Co3Nb(PO4)4 (No. 6); r2SCAN+U shifted to the HSE06 gap; principal refractive index at 589 nm (43° from a): 1.88; refractive index at 589 nm in a direction 26° from the b axis: 1.96; refractive index at 34° from [001] at a wavelength of 589 nm: 2.11
K2PbO3 (potassium plumbate) (No. 36); r2SCAN shifted to the HSE06 gap; index of refraction for a-polarized light (589 nm): 1.92; RI at 589 nm (along b): 1.95; refractive index at 589 nm for light polarized along c: 2.04
AlSeCl (No. 12); r2SCAN+rVV10 shifted to the HSE06 gap; refractive index at 6° from [001] at a wavelength of 589 nm: 2.00; refractive index nearly perpendicular to (100) at a wavelength of 589 nm: 2.04; RI at 589 nm (along b): 2.11
Mg3UN4 (I4/mmm); r2SCAN shifted to the HSE06 gap + spin-orbit coupling; ordinary refractive index at 589 nm: 2.59; refractive index at 589 nm for light polarized along c: 2.64
WMo2Te2Se4 (No. 156); r2SCAN+rVV10 shifted to the HSE06 gap; ordinary refractive index at 589 nm: 4.53; refractive index at 589 nm for light polarized along c: 3.47
TlPuVCl6 (No. 163); r2SCAN+U+rVV10 shifted to the HSE06 gap; ordinary refractive index at 589 nm: 1.86; refractive index at 589 nm for light polarized along c: 1.80
CaAl2Si2-type BaMg2As2; r2SCAN+rVV10 shifted to the HSE06 gap; ordinary refractive index at 589 nm: 3.38; refractive index at 589 nm for light polarized along c: 3.47
Ag6Ge2O7 (No. 4); r2SCAN shifted to the HSE06 gap; refractive index at 21° from [001] at a wavelength of 589 nm: 2.41; RI at 589 nm (along b): 2.45; principal refractive index at 589 nm (21° from a): 2.55